Computed values

We ran r²SCAN+U on InMoF6 [Fm-3m] and found that its volume is 17.6 Å³ per atom.
We ran DFT (r2SCAN) on Y₆Au₂S [P2₁/c, #14] and found that its states at Fermi level with spin-orbit coupling is 0.74 per eV per atom.
When CaLaPd₆ [P6̄m2, #187] is calculated with DFT (r2SCAN), the formation energy is -0.64 eV per atom.
We ran r²SCAN+U on V(PO₄)F [P1̄, #2] and found that its hole mass (at 12° from [01−1]) is 5.7 m_e, its hole mass (at 20° from the normal to the bc plane) is 9.4 m_e and its hole mass (at 18° from [1−1−1]) is 28 m_e.
We ran DFT (r2SCAN) on CaAl₂S₄ [Cccm, #66] and found that its bulk over shear modulus is 1.69, its longitudinal sound speed is 5.76 km/s, its transverse sound speed is 3.31 km/s, its mean sound speed is 3.68 km/s, its Debye temperature is 391 K and its minimum lattice thermal conductivity is 0.88 W/(m K).
We ran DFT (r2SCAN) on Eu₃VO₆ [Cmc2₁, #36] and found that its electrons per atom (filled shells, O 2p) is 4.8 and its band centre from the Fermi level (filled shells, O 2p) is -4.89 eV.
When P₂S₇ [P2₁/c, #14] is calculated with r²SCAN+rVV10, the hole mass (along a) is 0.84 m_e, the hole mass (normal to the ab plane) is 3.8 m_e and the hole mass (along b) is 4.2 m_e.
When CsNiFe₂Cl₈ [C2/m, #12] is calculated with r²SCAN+U+rVV10, the site moments (Ni) is -1.65 μB and the site moments (Fe) is 3.70 μB.